Calculated properties

C2/m Ni3Sn4(20-1) on Pnma BaCl2(001) by r2SCAN+rVV10 -> minimum distance across the interface d_min 2.41 Å, interfacial dipole energy 0.82 eV
V/AlSb(001) Schottky junction by r2SCAN -> interfacial energy 0.53 J/m2
ScNi2Ga on AlGaN2(0001) by r2SCAN -> interfacial energy 0.26 J/m2
PtSn/AlGaN2(0001) Schottky junction by r2SCAN with HSE06 band edges (remark: this method failed its lab check) -> Schottky barrier height for electrons 1.49 eV, Schottky barrier height for holes 2.70 eV
V2GaC(0001)/InGaZnO4(11-20) stack by r2SCAN+rVV10 -> minimum distance across the interface d_min 1.92 Å, interfacial dipole energy 0.95 eV
O interstitial at the interface between Ge and the Si(111) substrate, 1.95×10¹⁴ per cm² by r2SCAN -> energy difference, interstitial in the Si interior minus principal interface site 0.01 eV, energy at an interstitial site in the interface with respect to the main interfacial site 0.00 eV, energy difference, interstitial in the Ge interior minus principal interface site 1.39 eV
HfRh on O-terminated diamond(111) by r2SCAN -> interfacial energy -7.09 J/m2
Ni2Si(001)/In2O3(110) stack by r2SCAN+rVV10 -> minimum distance across the interface d_min 1.66 Å, interfacial dipole energy 1.14 eV
TbAs(100)/LiNbO2(0001) stack by r2SCAN+rVV10 with HSE06 band edges (remark: this method failed a lab check: a barrier's change between two metals on one substrate; 4f levels left out) -> Schottky barrier height for electrons 2.17 eV, Schottky barrier height for holes 0.18 eV
I-42d ZnSiAs2(110) on Cmce P(010) by r2SCAN+rVV10 -> work of separation (WoS) 0.28 J/m2, minimum distance across the interface d_min 3.28 Å, interfacial dipole energy -0.01 eV
P4/nmm PrSF(001) on Pbca PdS2(001) by r2SCAN+rVV10 with HSE06 band edges (remark: 4f levels left out) -> ΔEv (PrSF relative to PdS2) -1.30 eV, ΔEc (PrSF relative to PdS2) -0.13 eV
bilayer with GaGeTe on top of BiI3 by r2SCAN+rVV10 -> Eb 10.38 meV/Å², interfacial distance 3.833 Å, interface dipole potential step -0.002 eV
C in place of Si at the interface of Er3Si5(11-21) on Si(001), 1.69×10¹⁴ per cm² by HSE06 (remark: another sort of site lies lower; a nearly equal site gives another shift; an idealized interface; the same calculation in r2SCAN failed its lab check) -> solute segregation energy ΔE_seg referenced to a bulk-like site in Si -0.47 eV, E(solute at interface) − E(solute in bulk Er3Si5) -0.90 eV, energy to move the dopant from the silicon interior to the Er3Si5 interior 0.43 eV
MgF2(100)/BaZrN2(001) junction by r2SCAN+rVV10 with HSE06 band edges -> ΔEv (MgF2 relative to BaZrN2) -8.57 eV, ΔEc (MgF2 relative to BaZrN2) -0.92 eV
InAs(110)/CuInSe2(110) junction by r2SCAN+rVV10 with HSE06 band edges (remark: this method missed its lab check) -> ΔEc (InAs relative to CuInSe2) -0.14 eV
graded SiO2/Si(001) interface containing interstitial potassium, 1.69×10¹⁴ per cm² by r2SCAN (remark: a lone dopant may differ; an idealized interface; this method failed its lab check) -> solute segregation energy ΔE_seg referenced to a bulk-like site in Si -5.68 eV
cubic GaN(111)B/SiC(111)A (F-43m) stack, lattice match 4 by r2SCAN+rVV10 -> interfacial separation energy per unit area 7.49 J/m2, closest atomic contact across the interface 1.82 Å, dipole at the interface -1.25 eV
In0.6875Al0.3125As0.0625Sb0.9375/InAlSb (In fraction 0.5625) heterojunction grown on InSb(001) by HSE06 + spin-orbit coupling -> ΔEc (In0.5625Al0.4375Sb relative to In0.6875Al0.3125As0.0625Sb0.9375) 0.228 eV, ΔEv (In0.6875Al0.3125As0.0625Sb0.9375 relative to In0.5625Al0.4375Sb) 0.029 eV, calculated energy gap of In0.6875Al0.3125As0.0625Sb0.9375 0.347 eV, calculated energy gap of In0.5625Al0.4375Sb 0.604 eV
film of MgNi on a-Al2O3 by r2SCAN (remark: a learned potential made the glass; this method failed a lab check: effective work function on HfO₂) -> effective work function 3.394 eV
WC(10-10)/cubic GaN(100) stack by r2SCAN+rVV10 (remark: this method failed a lab check: work of separation) -> work of separation (WoS) 4.11 J/m2
ZrTe2(0001)/PbZrO3(011) stack by r2SCAN+rVV10 (remark: this method failed a lab check: work of separation) -> work of separation (WoS) 0.27 J/m2
hexagonal C(0001)/Ba2OTe(001) stack by r2SCAN+rVV10 (remark: this method failed a lab check: work of separation) -> work of separation (WoS) 0.31 J/m2
I-42d MgGeAs2(110) on P-4m2 AlGaAs2(112) [zincblende (110)], fit 2 by r2SCAN+rVV10 (remark: not checked against measurements) -> ΔEv (MgGeAs2 relative to AlGaAs2) -0.06 eV, ΔEc (MgGeAs2 relative to AlGaAs2) -0.21 eV
PtSi(101)/Hf(0001) stack by r2SCAN+rVV10 -> work of separation (WoS) 4.26 J/m2, minimum distance across the interface d_min 2.59 Å, contact potential difference 0.44 eV
Pd(100)/Gd3NbO7(010) stack by r2SCAN+rVV10 (remark: this method failed a lab check: work of separation) -> work of separation (WoS) 1.14 J/m2
MgO(100)/Al5C3N(0001) junction by r2SCAN+rVV10 with HSE06 band edges -> ΔEv (MgO relative to Al5C3N) -2.54 eV, ΔEc (MgO relative to Al5C3N) 1.85 eV
LaBi(100)/NaMgF3(101) stack by r2SCAN+rVV10 -> minimum distance across the interface d_min 2.62 Å, interfacial dipole energy 0.95 eV
YAl0.5Sc0.5O3/KNb0.5Sb0.5O3 heterojunction grown on Ba0.5Pb0.5GeO3(001) by a dielectric-dependent hybrid + spin-orbit coupling -> ΔEv (YAl0.5Sc0.5O3 relative to KNb0.5Sb0.5O3) 0.277 eV, calculated energy gap of YAl0.5Sc0.5O3 6.870 eV, calculated energy gap of KNb0.5Sb0.5O3 5.101 eV
CuZn(110)–ZrC(001) (rock salt structure) interface by r2SCAN+rVV10 -> interfacial cleavage energy 2.27 J/m2, adhesion energy Wad (capped at twice the metal's surface energy) 2.27 J/m2, contact angle 66 °, film–substrate separation 2.32 Å
Pd(111)–YAlO3(100) (orthorhombic perovskite structure) interface by r2SCAN+rVV10 (remark: this method failed a lab check: a work of adhesion's change between two substrates) -> interfacial cleavage energy 1.43 J/m2, adhesion energy Wad (capped at twice the metal's surface energy) 1.43 J/m2, contact angle 104 °
W2B(001)/Ni3S2(10-11) stack by r2SCAN+rVV10 -> work of separation (WoS) 3.96 J/m2, minimum distance across the interface d_min 2.29 Å, contact potential difference 0.34 eV
a-La0.8Be0.2O1.02N0.25/1L WS2 gate stack by r2SCAN (remark: a learned potential made the glass; this method failed its lab check) -> mass density of the insulator 5.732 g/cm^3, gate dielectric optical permittivity ε_opt 4.541